DFT results

Compound & Functional & Remark & ΔE$_r$ (each adsorbed species calculated separately) [eV] \\
\hline
SiClF* dissociation to SiF* and Cl* on C54-phase TiSi$_2$(131) with mixed Si/Ti termination (indexed with a < b < c) & rev-vdW-DF2 & not checked against measurements & -0.40 \\
step in which adsorbed CH$_3$C(CH$_2$)C(CH$_2$)CH$_2$ and adsorbed O react to give adsorbed CH$_3$C(CH)C(CH$_2$)CH$_2$ and adsorbed OH on Ru(10$\bar{1}$5) & RPBE//rev-vdW-DF2 & not checked against measurements & 0.27 \\